DFT results

Calculations on a Zn atom (bonded to 4 O at 1.84 to 2.08 Å) in underdense amorphous InGaZnO4 of density 4.75 g/cm³ (non-defective cell, melt-quench realization 1) with r2SCAN with semicore states (remark: such values missed their lab check; a learned potential made the glass) yield a QCC C_Q for Zn-67 of 29.9 MHz.
With HSE06-D3(BJ)//r2SCAN+rVV10, we obtain for the reaction SiMe3(NMe2) → SiMe3* + NMe2* (opening one of the surface's Si-O bonds; SiMe3(NMe2) = (dimethylamino)trimethylsilane) on amorphous SiO2 slab bearing 4.1 surface Si-CH3 groups per nm² (1.45 nm² periodic slab model) (remark: not checked against measurements; may include the release of crowding strain; one patch of a glass that a learned potential made; the slab may have a lower form) a ΔE_rxn (separated reactants → adsorbed products) of 0.86 eV.
Calculations on the gas-phase dissociation RuF2Cl → RuF2 + Cl with B2GP-PLYP-D3(BJ)//ωB97X-D3(BJ) (remark: not checked against measurements) yield a bond dissociation energy (BDE) at 0 K of 2.38 eV.
With r2SCAN + Boltzmann transport with a constant relaxation time, we obtain for Cs2AgAuCl6 (Fm-3m, #225) (after r2SCAN structural relaxation) (remark: this method missed its lab check on Hall coefficients for a constant mean free path; without dispersion, so weakly bound layers or chains may lie too far apart; the mean Hall coefficient's sign depends on the scattering that is assumed) a weak-field ordinary Hall coefficient at 295 K of 5.59 ×10⁻¹⁰ m³/C.
With r2SCAN+rVV10, we obtain for a C atom (bonded to 3 H and N; one of 2 alike) of intact adsorbed HNMe2 on Ir(111) slab with a p(2×2) array of O adatoms in threefold fcc positions (¼ monolayer) (adsorbate coverage of 0.98 per nm²) a min. C-H bond distance of 1.08 Å, a longest C–H bond of 1.09 Å, a C-N bond distance of 1.48 Å and a vertical distance above the highest heavy atom of the adsorbate-free surface of 1.8 Å.
With B3LYP-D4/C-PCM, we obtain for the first intermediate of aqueous Si-N bond cleavage by H2O, assisted by H3PO4, in Si(NH2)(OH)2-N(SiH3)2 (silicon nitride cluster model) (3 further explicit waters, etchant at 1 mol/L, associative path; at this point: adduct) a Si–N_LG distance (LG: leaving group) of 1.742 Å.
Calculations on an In atom (neighbours O at 2.11, 2.16, 2.16, 2.22, 2.26 and 2.28 Å; nearest metal Zn at 2.97 Å; 5.42 Å from the defect) at an O vacancy (charge +1; the missing O was bonded to 1 In and 2 Zn; nearest metals Zn at 1.7 Å, Zn at 2.0 Å, In at 2.4 Å, In at 3.4 Å and Zn at 3.6 Å) in amorphous In-Zn oxide (In:Zn = 1:1) with r²SCAN (remark: a learned potential made the glass; the structure isn't a minimum in HSE06; it may ionize in a larger cell; this form is never the stable one in HSE06) yield a s-channel spin population in the atom's projector augmented-wave sphere of 0.002 electrons, a p-orbital spin population in the atom's PAW sphere of 0.001 electrons and a d spin density integrated over the atom's PAW sphere of 0.000 electrons.
Calculations on a surface N atom (bonded to 3 H and Si; donating an H bond to N; 0.8 Å below the adsorbate-free surface's top heavy atom) beside intact adsorbed SiCl4 on amorphous Si3N4 surface with 4.3 NH2 and 4.3 NH groups per nm² (adsorbate coverage of 0.86 per nm²) with HSE06 ΔSCF on r2SCAN+rVV10 geometries (remark: its lab check passed, but had no case like this; one small patch, and a learned potential made the glass; the surface is metastable, as it has a lower form; a bond of the surface opens) yield an EB(N 1s) (adsorbate-free surface E_vac = 0, calibrated to one experimental line) of 404.37 eV and a nitrogen 1s core-electron binding energy shift (ΔCEBE) from the same level in the substrate of 3.30 eV.
Calculations on SiH2I2 over hydroxylated h-La2O3(0001) (hexagonal, 10.0 OH per nm²) (undissociated, 0.83 molecules/nm²) with ωB97M-V//r2SCAN+rVV10 (remark: not checked against measurements; partly dissociated, with a bond stretched by over 18%; distant slab atoms move, so it may depend on the cell's size; one of several forms of this termination; the surface is metastable, as it has a lower form; at best metastable, as a reacted form is lower in r2SCAN+rVV10; a bond of the surface opens) yield an adsorption energy, defined as E(adsorbate/surface) − E(surface) − E(free adsorbate) of -1.35 eV.
Calculations on the reaction PhMe* + O* → cyclo[C(CH2)CHCHCHCHCH]* + OH* on Mo(110) with optB88-vdW//rev-vdW-DF2 (remark: not checked against measurements) yield a reaction energy E_rxn, non-interacting separate adsorbates of 0.45 eV.
With LAK on r2SCAN geometries, we obtain for SiGe (space group F-43m) doped with 7.3×10²⁰ cm⁻³ C occupying 3.12% of the Ge sublattice (neutral dopants arranged periodically in an ordered alloy, fixed undoped r2SCAN cell, without spin-orbit interaction) (remark: not checked against measurements) an energy of the lowest split conduction-band-edge level in the doped crystal relative to the undoped edge of -0.044 eV, a spectral weight carried by the lowest level arising from the conduction-band-edge splitting of 86 %, an energy shift on doping of the second-lowest component of the split conduction band minimum of 0.093 eV and an unfolded spectral weight of the second-lowest component of the split conduction band minimum of 7 %.
Calculations on Sn single atom on pristine 1H-phase WSe2 monolayer, free-standing with HSE06+rVV10 on r2SCAN+rVV10 geometries (remark: not checked against measurements; assumes that the spin changes freely) yield a cross-layer diffusion barrier starting at the landing site of 4.57 eV.
Calculations on 2H-WS2 (P63/mmc) with As on 1% of the S sites (3.7×10²⁰ cm⁻³) (bulk layered crystal, periodic array of neutral dopants, at the undoped r2SCAN+rVV10 lattice, site symmetry 3m) with r2SCAN+rVV10 (remark: not checked against measurements) yield an average first-shell distance around arsenic of 2.542 Å, an off-centre displacement of arsenic of 0.19 Å and an average bond length of the replaced host atom before doping of 2.409 Å.
With DD-r2SCAN, we obtain for a Pd_Si center in zincblende Si0.5Ge0.5 (F-43m, #216) (ordered alloy, lowest-energy configuration for each charge state) (remark: the same atoms are lower as another defect; the spin is unsure; not checked against measurements) a transition level ε(+/0) measured from the VBM of 0.26 eV, a pressure coefficient of the energy separation from the VBM up to the (+1/0) level of -5 meV/GPa and a pressure coefficient of the depth of the (+1/0) charge transition level below the conduction band edge of -11 meV/GPa.
Calculations on gaseous GePhCl3⁻ (doublet, anion of: trichloro(phenyl)germane) with ωB97X-D3(BJ) yield a lowest Hirshfeld spin population on a single Cl atom of 0.06 and a highest Hirshfeld atomic spin density on any Cl atom of 0.20.
With HSE06 on r2SCAN geometries, we obtain for an O atom (bonded to 2 In and 1 Ga at 1.87 to 2.14 Å) in amorphous In-Ga-Zn-O (In:Ga:Zn = 2:3:1) (non-defective cell, melt-quench realization 2) (remark: such values missed their lab check; a learned potential made the glass) a ¹⁷O quadrupole coupling constant (C_Q) of -4.31 MHz.